First-principles data

Formula; Space group; System; Method; Remark; Result
Fe3PtNi12; P4/mmm; -; r2SCAN+rVV10; -; formation energy from the elements -0.11 eV per atom
CoNbSi; R-3m, No. 166; -; DFT-PBEsol; doubtful: the gap is so narrow that the bands may be crossed or inverted; calculated band gap 0.05 eV
As4SO7; P-1; at 4.5 GPa; sX-LDA; -; calculated band gap 3.32 eV
ordered Sr0.8Ba0.2S; I4/mmm, No. 139; -; PET-OMat-S (machine-learned potential); -; formation energy from the elements -2.12 eV per atom
ordered Mg0.5Cd0.5B2; Pmma, No. 51; -; RPA@r2SCAN; -; energy difference ΔE with respect to the Pmmm ordered configuration 4.860 meV per atom
C34H42N6NiS4; P-1, No. 2; at 3 gigapascals; r2SCAN+D3(BJ); -; volume strain εV -16.38 %
Fe2AgGa3; P4/mmm; no spin; PBEsol+SOC; -; "density of electronic states g(E) within roughly 0.4 eV on either side of the Fermi level 0.950 states/eV per atom; ΔE relative to the FM-initialized calculation 8.96 meV per Fe atom"
ordered CdS0.2Se0.2Te0.6; R3m, No. 160; ordered R3m structure with 14% unlike-atom pairs; DFT-r2SCAN; -; "lattice parameter a 4.486 Å; unit-cell edge length c 54.88 Å; density 5.499 g/cm3; mean nearest-neighbor separation 2.707 Å"